formula & symmetry & system & functional & result \\
\hline
MoK$_{3}$Se$_{4}$ & I$\bar{4}$3m, cubic & - & PBEsol+DMFT & maximum dynamically screened moment of a d shell in the paramagnetic state 0.829 μ_B; largest unscreened (instantaneous) d-shell local moment 1.891 μ_B; mass enhancement m*/m 1.569 \\
Cr$_{2}$CoSe$_{4}$ & C2/m, monoclinic & +3% biaxial strain in the (001) plane & PBEsol+DMFT & maximum dynamically screened moment of a d shell in the paramagnetic state 3.144 μ_B; largest unscreened (instantaneous) d-shell local moment 3.397 μ_B \\